Calculated properties

the elementary step SiH(CH$_3$)$_2$* + * → Si(CH$_3$)$_2$* + H* on Ru(0001) was studied in rev-vdW-DF2 (remark: not checked against measurements), where its reaction energy for separately adsorbed reactants and products equals -0.06 eV.
Within optB88-vdW//rev-vdW-DF2, SiI* → I* + Si* on Mo(110) (remark: not checked against measurements) is found to have a reaction energy for separately adsorbed reactants and products of -1.25 eV.